DFT results

crystal & space group & system & method & remark & result & observed \\
\hline
monoclinic W3MoSe3Te5 & Cm, monoclinic & neutral vacancy on the Se sublattice (site 2 of 3), 24-atom cell, from the pure elements & hybrid DFT (HSE06) & doubtful: it includes the strain energy of another functional's geometry & defect formation enthalpy ΔH_f 3.44 eV & - \\
rhombohedral In6ReO12 & R-3, rhombohedral & neutral H in an interstitial position, 38-atom cell & DFT (r2SCAN) & - & largest atomic shift in the host crystal 0.325 Å & - \\
orthorhombic TlF3 (thallium(III) fluoride) & Pnma, orthorhombic & (010) surface plane, 7.1 Å film & hybrid DFT (HSE06) & - & EA 7.17 eV & - \\
Co3Cu2Al8 & Cmmm & (110) surface, 19.6 Å film & DFT (r2SCAN) & - & WF 4.27 eV & - \\
trigonal K3TiNb2O9 & P-3m1, trigonal & neutral vacancy on the Nb sublattice, 30-atom cell, from the pure elements & DFT (r2SCAN) & - & defect formation enthalpy ΔH_f 18.04 eV & - \\
Mg2BN2Br & C2/c & - & PET-MAD-S 1.6 (machine-learned potential) & - & cell volume per atom 15.4 Å³/atom & - \\
YScSn & P4/nmm & (001) surface, 8.1 Å film & BEEF-vdW & doubtful: it includes the strain energy of another functional's geometry & surface formation energy 0.73 J/m2 & - \\
antifluorite Mg2Ge & Fm-3m & (110) surface, 11.2 Å film & DFT (LDA) & - & valence band maximum below the vacuum level 4.09 eV & - \\
monoclinic CaNb2O6 (calcium metaniobate) & C2/m, monoclinic & neutral vacancy on the Ca sublattice, 36-atom cell & DFT (PBEsol) & - & total spin magnetic moment of the cell 2 μ_B; max. atomic spin moment m_s 0.213 μ_B & - \\
tetragonal Nb2PdSi2 & P4/mbm, tetragonal & - & PET-MAD-S 1.6 (machine-learned potential) & - & lowest zone-centre optic mode frequency (negative when imaginary) 111.0 cm^-1 & - \\
RbKMgH4 & I4mm & neutral K vacancy, 63-atom cell, from the pure elements & PET-OMat-S+D3(BJ) (machine-learned potential) & - & defect formation enthalpy ΔH_f 1.93 eV & - \\
SnO & - & N substituting for O in a sheet, 12.5% N & DFT (LDA) & - & density of states N(E) averaged over approximately E_F ± 0.4 eV 0.246 states/eV per atom & - \\
tetragonal Nb5Mo & P4/mmm, tetragonal & - & DFT (PBEsol) & without LO-TO splitting & top zone-centre optical mode 239 cm^-1 & - \\
orthorhombic La2Ni3AlGe4 & C222, orthorhombic & - & v2-sregTM & - & density of states N(E) averaged over approximately E_F ± 0.4 eV 0.428 states/eV per atom & - \\
orthorhombic Pd13Ag3 & Amm2, orthorhombic & substitutional Li impurity at the Pd site (site 5 of 7), 1 in 26 & SevenNet-0 (machine-learned potential) & - & ΔE_sub -1.17 eV & - \\
monoclinic BaCaLa2Rh & P2/m, monoclinic & substitutional Cd impurity at the Ca site, 1 in 6 & BEEF-vdW & - & density of states N(E) averaged over approximately E_F ± 0.4 eV 1.123 states/eV per atom & - \\
orthorhombic ordered Sn1.5Si1.5C & Pmm2, orthorhombic & - & DFT (PBEsol) & - & density of states N(E) averaged over approximately E_F ± 0.4 eV 0.216 states/eV per atom & - \\
NaBaHgBi & F-43m & - & PET-MAD-S 1.6+D3(BJ) (machine-learned potential) & without LO-TO splitting & top zone-centre optical mode 121 cm^-1 & - \\
cubic Sn3Sb4 & P-43m, cubic & neutral Sb self-interstitial, 28-atom cell, Sb-rich & DFT (r2SCAN) & - & defect formation enthalpy ΔH_f 2.15 eV & - \\
rutile titanium dioxide & - & - & GW (G₀W₀@r²SCAN) & - & calculated largest spacing between adjacent energy levels near the Fermi level 3.298 eV; calculated energy gap between occupied and unoccupied states 3.298 eV & band gap = 3.0 eV (rutile, bulk) \\
tetragonal Ba2AuO4 (001) surface & I4/mmm, tetragonal & 6.4 Å film & HSE12s & doubtful: it includes the strain energy of another functional's geometry & surface formation energy 0.52 J/m2 & - \\
monoclinic TiIrAu (100) surface & C2/m, monoclinic & 17.4 Å film & GAM & - & density of states N(E) averaged over approximately E_F ± 0.2 eV 0.870 states/eV per atom & - \\
tetragonal ordered Zr0.8Ti0.2N & I4/m, tetragonal & - & DFT (PBEsol) & - & density of states N(E) averaged over approximately E_F ± 0.2 eV 0.387 states/eV per atom; G_H 162.2 GPa; E_Hill 405.4 GPa; elastic modulus C11 541.0 GPa; elastic modulus C12 152.6 GPa; elastic modulus C13 114.7 GPa & - \\
trigonal Hf2NbMn8Al & P3m1, trigonal & neutral Al-on-Hf antisite (next to 3 Al, 12 Mn and 1 Nb), 36-atom cell, from the pure elements & DFT (r2SCAN) & doubtful & defect formation enthalpy ΔH_f -0.99 eV & - \\
orthorhombic PtPd4Cu3 & Pmma, orthorhombic & neutral vacancy on the Pd sublattice (site 2 of 2), 32-atom cell, from the pure elements & PET-MAD-S 1.6 (machine-learned potential) & - & defect formation enthalpy ΔH_f 1.37 eV & - \\
Ti4N2PSb & P-6m2 & - & DFT (LDA) & - & density of states N(E) averaged over approximately E_F ± 0.4 eV 0.550 states/eV per atom & - \\
orthorhombic Pb2SnSSe2 & Imm2, orthorhombic & - & hybrid DFT (HSE06) & - & E_form -0.51 eV/atom & - \\
MgY3Pd2CuAl2 & Amm2 & (010) surface, 12.3 Å film & DFT (PBEsol) & - & density of states N(E) averaged over approximately E_F ± 0.2 eV 0.680 states/eV per atom & - \\
Ca3MgIn4 & P4/mmm & (110) surface, 10.5 Å film & DFT (r2SCAN) & - & ⟨d_NN⟩ 3.200 Å; minimum distance between any two atoms 3.021 Å & - \\
monoclinic Cs2RbKCd4Sb4 & C2/m, monoclinic & - & DFT (LDA) & doubtful: it includes the strain energy of another functional's geometry & E_form -0.39 eV/atom & - \\
TaTi3C4 & Cmmm & Mn substituting for Ti (site 1 of 2), 1 in 12 & DFT (PBEsol) & - & ΔE_sub 2.91 eV & - \\
Ti2V2CN3 & R-3m & O substituting for N (next to 6 V), 1 in 12 & DFT (r2SCAN) & - & density of states N(E) averaged over approximately E_F ± 0.4 eV 0.431 states/eV per atom & - \\